1. rhombohedral SrNi2Cu [No. 166]: r2SCAN magnitude of the Ni quadrupole coupling constant 4.91 MHz, highest zero-field quadrupole resonance frequency of the Ni nuclei 2.46 MHz, EFG Vzz (Cu) 3.62 ×10²¹ V/m², copper electric field gradient (EFG) asymmetry parameter 0.00, magnitude of the Cu quadrupole coupling constant 19.3 MHz, highest zero-field quadrupole resonance frequency of the Cu nuclei 9.63 MHz
2. La3Pd4Ga4 [Immm]: r2SCAN (remark: elastically unstable) C11 150 GPa, C12 85.8 GPa, C13 58.2 GPa, C22 115 GPa, C23 70.2 GPa, C33 136 GPa
3. Mg2Rh4SnGe [P4/mmm]: r2SCAN average partial charge on magnesium by Bader partitioning 1.62 e, average partial charge on rhodium by Bader partitioning -0.99 e, average partial charge on tin by Bader partitioning 0.50 e, average partial charge on germanium by Bader partitioning 0.22 e
4. trigonal SrMnSeO6 [No. 149]: r²SCAN+U EFG Vzz (Sr) -8.20 ×10²¹ V/m², strontium electric field gradient (EFG) asymmetry parameter 0.00, magnitude of the Sr quadrupole coupling constant 60.5 MHz, highest zero-field quadrupole resonance frequency of the Sr nuclei 10.1 MHz, EFG Vzz (Mn) 1.77 ×10²¹ V/m², manganese electric field gradient (EFG) asymmetry parameter 0.00
5. monoclinic LiTl5Br6 [No. 12]: r²SCAN+rVV10 Bader volume averaged over Li sites 4.3 Å3, Bader volume averaged over Tl sites 32.2 Å3, Bader volume averaged over Br sites 37.7 Å3
6. orthorhombic Sr4MnN4 [No. 62]: r2SCAN G-modulus 30.6 GPa, elastic modulus 77.6 GPa, Poisson's ratio 0.27, ρ_calc 4.38 g cm⁻³, bulk modulus B 52.8 GPa, universal elastic anisotropy (AU) 0.43
7. tetragonal HfZrNb2Ge2 [No. 107]: r2SCAN electronic density of states at the Fermi level N(EF) 0.45 per eV per atom
8. monoclinic Tb5O4(SeO3)2Cl3 [No. 12]: r2SCAN E_f -2.86 eV/atom
9. Y12MgFe6 [Im-3]: r2SCAN average volume per atom 25.5 A^3/atom
10. orthorhombic MnCu3 [No. 59]: r2SCAN average partial charge on manganese by Bader partitioning 0.69 e, average partial charge on copper by Bader partitioning -0.23 e
11. Cd4TeS3 [R3m]: r²SCAN+rVV10 effective mass of electrons 0.13 m₀
12. CsBSe3 [P21/c]: r²SCAN+rVV10 C44 8.8 GPa, C55 7.8 GPa, C66 11.0 GPa, C15 0.5 GPa, C25 1.5 GPa, C35 -14.2 GPa